Computed values

[phonons at Γ and the response to a field (r²SCAN+rVV10)] Pb2Sb2Te4S (P-3m1, #164), temperature: 600, bands: hse06, carriers: electrons, doping: 19: low-frequency dielectric constant used as input to AMSET = 166.6, effective polar optical phonon energy ħω_po = 19 meV
[phonons at Γ and the response to a field (r²SCAN+rVV10)] ZnInSbTe (R3m, #160): low-frequency dielectric constant used as input to AMSET = 13.4, effective polar optical phonon energy ħω_po = 22 meV
[phonons at Γ and the response to a field (r²SCAN+U+rVV10)] TiGeO3 (R-3, #148): low-frequency dielectric constant used as input to AMSET = 25.2, effective polar optical phonon energy ħω_po = 78 meV
[phonons at Γ and the response to a field (r²SCAN)] MgB4 (Pnma, #62): low-frequency dielectric constant used as input to AMSET = 21.9, effective polar optical phonon energy ħω_po = 37 meV
[phonons at Γ and the response to a field (r²SCAN)] Ag2CdGeSe4 (I-4, #82), temperature: 600, bands: hse06, carriers: electrons, doping: 19: low-frequency dielectric constant used as input to AMSET = 11.5, effective polar optical phonon energy ħω_po = 20 meV
[phonons at Γ and the response to a field (r²SCAN+D4)] As2Te2Se (R-3m, #166): low-frequency dielectric constant used as input to AMSET = 223.7, effective polar optical phonon energy ħω_po = 22 meV
[phonons at Γ and the response to a field (r²SCAN)] K2AuSb (Cmcm, #63): low-frequency dielectric constant used as input to AMSET = 12.2, effective polar optical phonon energy ħω_po = 13 meV
[phonons at Γ and the response to a field (r²SCAN)] chalcopyrite ZnSnP2 (I-42d, #122), temperature: 600, bands: hse06, carriers: electrons, doping: 19: low-frequency dielectric constant used as input to AMSET = 12.8, effective polar optical phonon energy ħω_po = 42 meV
[phonons at Γ and the response to a field (r²SCAN+rVV10)] SnSi2Te6 (C2/c), temperature: 300, bands: hse06, carriers: holes, doping: 19: low-frequency dielectric constant used as input to AMSET = 12.7, effective polar optical phonon energy ħω_po = 13 meV
[phonons at Γ and the response to a field (r²SCAN+rVV10)] AgScS2 (R3m): low-frequency dielectric constant used as input to AMSET = 17.4, effective polar optical phonon energy ħω_po = 33 meV
[phonons at Γ and the response to a field (r²SCAN+rVV10)] LiAlTe2 (I-42d): low-frequency dielectric constant used as input to AMSET = 7.6, effective polar optical phonon energy ħω_po = 40 meV
[phonons at Γ and the response to a field (r²SCAN)] Ag2CdGeS4 (Pmn21, #31), temperature: 600, bands: hse06, carriers: electrons, doping: 19: low-frequency dielectric constant used as input to AMSET = 9.2, effective polar optical phonon energy ħω_po = 28 meV
[phonons at Γ and the response to a field (r²SCAN+rVV10)] TlBSe3 (Cc): low-frequency dielectric constant used as input to AMSET = 19.8, effective polar optical phonon energy ħω_po = 9 meV
[phonons at Γ and the response to a field (r²SCAN)] Sc2O3 (R-3c, #167): low-frequency dielectric constant used as input to AMSET = 19.0, effective polar optical phonon energy ħω_po = 86 meV
[phonons at Γ and the response to a field (r²SCAN+rVV10)] Ag2In2Te3S (C2, #5), temperature: 600, bands: hse06, carriers: electrons, doping: 19: low-frequency dielectric constant used as input to AMSET = 11.9, effective polar optical phonon energy ħω_po = 20 meV
[phonons at Γ and the response to a field (r²SCAN)] BaInGeH (P3m1): low-frequency dielectric constant used as input to AMSET = 22.9, effective polar optical phonon energy ħω_po = 28 meV
[phonons at Γ and the response to a field (r²SCAN+rVV10)] SiTe2 (C2/c, #15), temperature: 600, bands: hse06, carriers: holes, doping: 19: low-frequency dielectric constant used as input to AMSET = 11.1, effective polar optical phonon energy ħω_po = 21 meV
[phonons at Γ and the response to a field (r²SCAN)] Ba3In2O6 (I4/mmm, #139): low-frequency dielectric constant used as input to AMSET = 22.2, effective polar optical phonon energy ħω_po = 43 meV
[phonons at Γ and the response to a field (r²SCAN+rVV10)] BiScS3 (R3c): low-frequency dielectric constant used as input to AMSET = 37.2, effective polar optical phonon energy ħω_po = 32 meV
[phonons at Γ and the response to a field (r²SCAN+rVV10)] YCu2ScTe4 (P3m1, #156), temperature: 300, bands: hse06, carriers: holes, doping: 19: low-frequency dielectric constant used as input to AMSET = 19.7, effective polar optical phonon energy ħω_po = 23 meV
[phonons at Γ and the response to a field (r²SCAN)] SrAg2GeSe4 (I222, #23): low-frequency dielectric constant used as input to AMSET = 14.3, effective polar optical phonon energy ħω_po = 15 meV
[phonons at Γ and the response to a field (r²SCAN)] Ag2Ga2SeS3 (C2), temperature: 600, bands: hse06, carriers: holes, doping: 19: low-frequency dielectric constant used as input to AMSET = 9.5, effective polar optical phonon energy ħω_po = 32 meV
[phonons at Γ and the response to a field (r²SCAN)] SrB2O4 (Pbcn, #60): low-frequency dielectric constant used as input to AMSET = 6.3, effective polar optical phonon energy ħω_po = 50 meV
[phonons at Γ and the response to a field (r²SCAN)] Al2Si2O7 (C2/c, #15): low-frequency dielectric constant used as input to AMSET = 6.4, effective polar optical phonon energy ħω_po = 92 meV
[phonons at Γ and the response to a field (r²SCAN)] Zn2SiS4 (I-42m): low-frequency dielectric constant used as input to AMSET = 8.0, effective polar optical phonon energy ħω_po = 37 meV
[phonons at Γ and the response to a field (r²SCAN+rVV10)] AgIn2AsTe2 (Cc, #9), temperature: 600, bands: hse06, carriers: electrons, doping: 19: low-frequency dielectric constant used as input to AMSET = 14.4, effective polar optical phonon energy ħω_po = 19 meV
[phonons at Γ and the response to a field (r²SCAN+rVV10)] HfGeTe4 (Cmc21): low-frequency dielectric constant used as input to AMSET = 16.5, effective polar optical phonon energy ħω_po = 15 meV
[phonons at Γ and the response to a field (r²SCAN+rVV10)] Mg5Te4S (I-4), temperature: 600, bands: hse06, carriers: electrons, doping: 19: low-frequency dielectric constant used as input to AMSET = 7.2, effective polar optical phonon energy ħω_po = 39 meV
[phonons at Γ and the response to a field (r²SCAN)] MgZn2O3 (Cmc21, #36): low-frequency dielectric constant used as input to AMSET = 7.6, effective polar optical phonon energy ħω_po = 74 meV
[phonons at Γ and the response to a field (r²SCAN)] AgGaSnSe4 (I-4, #82): low-frequency dielectric constant used as input to AMSET = 10.4, effective polar optical phonon energy ħω_po = 21 meV
[phonons at Γ and the response to a field (r²SCAN+rVV10)] RbBiS2 (R-3m): low-frequency dielectric constant used as input to AMSET = 41.8, effective polar optical phonon energy ħω_po = 27 meV
[phonons at Γ and the response to a field (r²SCAN+rVV10)] Zn2Sn2Sb3P (C2, #5): low-frequency dielectric constant used as input to AMSET = 17.6, effective polar optical phonon energy ħω_po = 26 meV